DFT results

GeSiCSn (No. 24)
functional: DFT-HSE06
theoretical maximum bandgap in the neighbourhood of the Fermi energy: 0.987 eV
theoretical HOMO-LUMO energy gap ΔEHL: 0.987 eV